Simulation summary

r²SCAN on HSE06 geometries gives Cl on O's site next to N on O's site in α-Al2O3 (R-3c) (charge +1, spin 1/2, about C1 symmetry, nucleus: Al with 4 O at 1.75 to 2.13 Å, 1 N at 2.02 Å and 1 Cl at 2.15 Å, 2.02 Å from the atom with the most spin) (remark: the isotropic part lacks core polarization) an isotropic ²⁷Al HFCC of 1.98 MHz and a b(²⁷Al) = (A∥ − A_iso)/2 of 2.70 MHz.
HSE06 gives Sc_{Al}-Vac_{N} in w-AlN (charge 0, spin 1/2, about Cs symmetry, nucleus: Al with 3 N at 1.89 to 1.92 Å, 2.99 Å from the atom with the most spin, mean of 2 alike) (remark: the isotropic part lacks core polarization) an isotropic ²⁷Al HFCC of 195 MHz and a b(²⁷Al) = (A∥ − A_iso)/2 of 15.0 MHz.